Computed values

HSE06 gives Si_Ga near the Si₃N₄/Al₀.₂₅Ga₀.₇₅N polar-face interfaces (Al₀.₂₅Ga₀.₇₅N side of interface 2, the N-face (0001̄) of Al₀.₂₅Ga₀.₇₅N facing Si₃N₄, 3.9 Å in, 4 N neighbours) (remark: one site in one model; shallow levels aren't counted) a lowest-energy charge state over the entire Al₀.₂₅Ga₀.₇₅N bandgap of 1 e.

HSE06 predicts that Ga on Al's site near the interface of Al2O3 on Al0.25Ga0.75N(0001) (3.1 Å into the amorphous Al2O3 from interface 2, the N face, (000-1), of Al0.25Ga0.75N against Al2O3, at a site bonded to 4 O) (remark: one site in one model; shallow levels aren't counted) has a lowest-energy charge state over the entire Al₀.₂₅Ga₀.₇₅N bandgap of 0.00 e.